1. NbWS2Se2 in P3m1: PBE+D3(BJ) lattice constant a 3.286 Å, lattice constant c 12.31 Å